Calculated properties

Formula  Case  Theory  Remark  On-site force constant of Li (softest direction) [eV/Å²]  On-site force constant of Li (intermediate direction) [eV/Å²]  On-site force constant of Li (stiffest direction) [eV/Å²]
gallium(III) nitride  Li substituting for Ga (LiGa), charge q = 0, 2S = 2  r2SCAN  sensitive to a small gap between the defect's levels  2.7  3.1  4.5